Computed values

Q: What does DFT (r2SCAN) give for neutral V_Pt in La2Ir2Pt2P3 (lanthanum iridium platinum phosphide) [I-4m2, no. 119] (36 atoms per supercell)?
A: The average outward breathing displacement of the defect's nearest neighbours is -0.007 Å and the largest atomic shift in the host crystal is 0.061 Å.

Q: What does DFT (r2SCAN) give for a neutral vanadium antisite on the phosphorus site (9-fold site) in HfV6P4 (hafnium vanadium phosphide) [P-6m2, no. 187] (33 atoms per supercell)?
A: The average outward breathing displacement of the defect's nearest neighbours is 0.064 Å and the largest atomic shift in the host crystal is 0.111 Å.

Q: What does DFT (r2SCAN) give for neutral V_Cu in Heusler TiCu2In (32 atoms per supercell)?
A: The average outward breathing displacement of the defect's nearest neighbours is -0.067 Å and the largest atomic shift in the host crystal is 0.075 Å.

Task: estimate the DFT (r2SCAN) result for neutral V_N (site 2 of 3) in Hf2MoN3 (hafnium molybdenum nitride) [P-6m2, no. 187] (48 atoms per supercell).
Answer: average outward breathing displacement of the defect's nearest neighbours -0.013 Å and largest atomic shift in the host crystal 0.137 Å